Crystal & Space group & Functional & Result \\
\hline
Ca2Mn(PO4)2·2H2O & P-1 & r2SCAN+U & magnetization M 0.00 μ_B/atom \\
Ta$_{3}$Rh$_{4}$Cu & Pmma & r2SCAN & average partial charge on tantalum by Bader partitioning 1.25 e; average partial charge on rhodium by Bader partitioning -0.92 e; average partial charge on copper by Bader partitioning -0.05 e \\
Na4CuAuAs2 & C2/m & r2SCAN + SOC & spin splitting of the valence band 0.00 meV; valence-band spin-splitting constant 0.00 eV Å; conduction band spin-splitting energy 0.00 meV; CB spin-splitting coefficient α 0.00 eV Å \\
Ga$_{2}$AlVO$_{6}$ & C2/c & r2SCAN+U shifted to the HSE06 gap & 589 nm refractive index along an indicatrix axis inclined at 31° to a 1.86; RI at 589 nm (23° from the c axis) 1.92; refractive index n$_{b}$ at 589 nm 1.94 \\
BiAlBr$_{6}$ & P-1 & r2SCAN+rVV10 & band gap pressure coefficient 28.1 meV/GPa; calculated slope of E$_{g}$ versus the natural logarithm of volume -0.35 eV; calculated slope of the minimum direct gap vs. ln(V/V$_{0}$) -0.35 eV; bulk modulus B 12.5 GPa \\
MgPd$_{4}$Pt$_{3}$ & C2/m & r2SCAN & ρ × λ (worst axis) 12.9 ×10⁻¹⁶ Ω m² \\
Eu$_{2}$CrSnO$_{6}$ & Fm-3m & r2SCAN+U & magnetization 1.52 T; spin polarization P at the Fermi energy 100 % \\
Zr$_{3}$Ta$_{3}$N & Fd-3m & r2SCAN & ħω_p 2.14 eV; r.m.s. Fermi speed 1.84 ×10⁵ m/s; ρ·λ 21.8 ×10⁻¹⁶ Ω m² \\
Cu$_{2}$MnSbS$_{4}$ & I-42m & r2SCAN & magnetization 0.29 T; spin polarization P at the Fermi energy 20 % \\
Tl$_{3}$Sr$_{2}$PaTe$_{6}$ & C2/m & r2SCAN+rVV10 & number of 5s electrons per tellurium atom in filled states 1.7; tellurium 5s band centre (filled states only, valence band top at zero) -10.29 eV; number of 5p electrons per tellurium atom in filled states 4.6; tellurium 5p band centre (filled states only, valence band top at zero) -1.76 eV \\
Sc3Ni8Cu & R3m & r2SCAN & small-sphere absorption in water over the 400–700 nm range 17 μm²/μm³; small-sphere absorption in water over the 700–1350 nm range 3.9 μm²/μm³ \\
ScTa$_{3}$Ru$_{4}$ & Pmmm & r2SCAN & ħω_p 4.31 eV; r.m.s. Fermi speed 3.75 ×10⁵ m/s; ρ·λ 11.6 ×10⁻¹⁶ Ω m²; smallest principal plasma frequency 3.44 eV; maximum Drude plasma frequency 4.84 eV; resistivity scaling figure of merit ρλ for the best axis 9.56 ×10⁻¹⁶ Ω m² \\